Calculated properties

Q: What does RPBE on r2SCAN+rVV10 geometries give for an MFM capacitor at V = 0 (film: Pca21 Hf<sub>0.5</sub>Zr<sub>0.5</sub>O<sub>2</sub> (001), both electrodes: W (110)) (8-cation-plane film, ordered cation arrangement, bcc W electrodes strained in-plane to match the film, sharp interfaces, single domain, P referenced to the cubic fluorite phase and pointing up, O interstitial between cation planes 1 and 2 counted from the bottom, 1 per 79 Å², charge-neutral supercell) (remark: not checked against measurements)?
A: The formation energy of the added O, relative to O<sub>2</sub> at 0 K, uncorrected is -0.57 eV.

Task: estimate the LDA on r2SCAN+rVV10 geometries result for an MFM capacitor at V = 0 (film: Pca21 Hf<sub>0.5</sub>Zr<sub>0.5</sub>O<sub>2</sub> (001), both electrodes: TiN (111) with Ti termination) (8 cation planes thick, ordered alloy, rock-salt TiN strained to fit the film, abrupt single-domain model, polarization counted from cubic fluorite, polarized from bottom to top, with one added O atom between cation planes 6 and 7 from the bottom, one per 79 Å², neutral cell) (remark: not checked against measurements; the film became distorted at an interface).
Answer: formation energy of the added O, relative to O<sub>2</sub> at 0 K, uncorrected -4.74 eV